Computed values

According to rVV10, a sheet of CaMnCl4 (P2/m) (1 layer) has a magnetic moment per atom of 0.83 μB per atom. At the HISS level, CePd2Si2 (I4/mmm) shows a magnetic moment per atom of 0.20 μB per atom. At the DFT (r2SCAN) level, IrCo (Pnma) shows a magnetic moment per atom of 1.04 μB per atom. According to DFT (r2SCAN), the (11-20) surface of Co3Zn (P-6m2) (5.0 Å film) has a magnetic moment per atom of 1.38 μB per atom. At the HSEsol level, the Fe₅Co₃PtNi(110) surface (P4mm) (t_film = 3.8 Å) shows a magnetic moment per atom of 2.34 μB per atom. At the DFT (LDA) level, the MgMnCu₂S₄(100) surface (I4̄2m) (t_film = 13.3 Å) shows a magnetic moment per atom of 0.47 μB per atom. According to AK13, TaNbVO₆ (Cm) has a magnetic moment per atom of 0.33 μB per atom. According to DFT (r2SCAN), a (110) surface slab of CrRuIrGa (thickness ≈ 10 Å, Mo substituted for the outermost Cr) has a magnetic moment per atom of 0.39 μB per atom. At the DFT (PBEsol) level, a (001) film of CaIrO3 (about 10 Å thick, with S for the outermost O) shows a magnetic moment per atom of 0.08 μB per atom. According to r2SCAN+rVV10, the TaCrN(101̄0) surface (P31m) (t_film = 4.4 Å) has a magnetic moment per atom of 0.87 μB per atom. At the r2SCAN+D3(BJ) level, SbVS₄ (C2/m) shows a magnetic moment per atom of 0.29 μB per atom. At the hybrid DFT (HSE06) level, the (10-10) surface of Co3Ni (P63/mmc) (8.5 Å film) (remark: doubtful: the cells may be in different spin or electronic states, so their differences needn't come from the stated change) shows a magnetic moment per atom of 1.60 μB per atom. At the DFT (PBEsol) level, the TlFeBr₃(001) surface (Pnma) (t_film = 15.1 Å) shows a magnetic moment per atom of 0.80 μB per atom. At the DFT (PBEsol) level, the RuAgCu₂(112̄0) surface (P3m1) (t_film = 6.6 Å) shows a magnetic moment per atom of 0.00 μB per atom. According to DFT (PBEsol), the (001) surface of NiCr2S4 (C2/m) (5.1 Å film) has a magnetic moment per atom of 0.00 μB per atom. According to HISS, the (110) surface of CsFe2Se3 (Cmcm) (7.4 Å film) has a magnetic moment per atom of 1.00 μB per atom.